Computed values

* Hf on Si's site near the interface of monoclinic HfO2(001) on amorphous SiO2, 1.6 Å into the amorphous SiO2 from interface 2, at a site bonded to 4 O: TASK (remark: one site in one model; one charge is only metastable; includes a wider rearrangement of the stack; the same calculation in HSE06 missed its lab check) Fermi level above the monoclinic HfO2 VBM at which charge states 0 and -1 have equal formation energy 5.73 eV